First-principles data

crystal  symmetry  case  method  remark  result
LuAg7O12  Im-3  -  SevenNet-l3i5 (machine-learned potential)  without LO-TO splitting  ω$_{max}$(Γ) 510 1/cm
ordered Sn$_{0.5}$Ge$_{0.5}$O$_2$  #65  (100) in-plane biaxial strain of +2.4%  HSE06  -  calculated band gap E$_g$ 2.49 eV